germanium-I, oxygen substitutional (OGe), at the measured lattice, charge 0 by r²SCAN -> mean Bader charge on 2 Ge atoms at 1.9 Å from the defect centre 0.57 e, mean Bader charge on 2 Ge atoms at 2.9 Å from the defect centre 0.10 e, mean Bader charge on 4 Ge atoms at 3.4 Å from the defect centre -0.02 e, mean Bader charge on 6 Ge atoms at 3.9 Å from the defect centre 0.01 e, net Bader charge of one germanium atom located 4.4 Å from the centre of the defect 0.00 e, mean Bader charge on 2 Ge atoms at 4.7 Å from the defect centre -0.02 e